DFT-PBEsol predicts that KTlSSe (I2_12_12_1) (remark: doubtful) has a static dielectric constant of 15.